First-principles data

Cu2ZnSiSe4 (space group #82), substitutional In impurity at the Zn site, 1-in-4 replacement by DFT (r2SCAN) -> ΔE_sub 1.7 eV
(010) Al4As3F3 surface (space group #8), 4.0 Å thick film by HSE06@PBE -> CBM depth below vacuum 3.3 eV
AuSb2 (space group #205), neutral Au vacancy, supercell of 24 atoms, under gold-rich conditions by DFT-PBE -> ΔEf 1.3 eV
WMoS4 (space group #187), neutral Mo vacancy, 24-atom supercell at +3% equibiaxial strain parallel to (0001), pure elements as reservoirs by PBE+D3(BJ) -> ΔEf 6.8 eV
(010) NaLiAl2O4 surface (space group #12), 7.1 Å thick film by DFT-PBE (remark: doubtful: it includes the strain energy of another functional's geometry) -> specific surface energy 1.7 J/m2
Hf3C2N, film, in (001) orientation,, ~14 Å thick, outermost C replaced by P by DFT-PBEsol -> E_vac − EF 4.6 eV
(100) TiPtSi2 surface (space group #31), 8.1 Å thick film by DFT-PBE -> specific surface energy 1.1 J/m2
BiSbSeTe2 (space group #12), nanosheet, number of layers: 2 by rSCAN -> CBM depth below vacuum 4.4 eV
(110) GaAs surface, 6.0 Å thick film by HSE06@PBE -> ionisation energy 5.3 eV [observed: ionisation energy 5.5 eV (zinc blende, single crystal, (110) face, cleaved in UHV)]
2H-TaS2 (space group #194), substitutional Br impurity at the S site, 1-in-16 replacement by PBE+D3(BJ) -> length of lattice vector a 3.307 Å, lattice parameter c 12.15 Å, mean dopant-site bond length (CN = 3) 2.685 Å, relative change in volume per atom 1.389 %
(110) cubic K3Sb surface, 8.9 Å thick film by DFT-PBEsol -> mean nearest-neighbour distance 3.470 Å, slab thickness d between the centres of the outermost atoms 6.737 Å, min. internuclear distance 3.360 Å
Ba2Se3S (space group #1) by DFT-PBE -> average distance from Se to the nearest atom 2.401 Å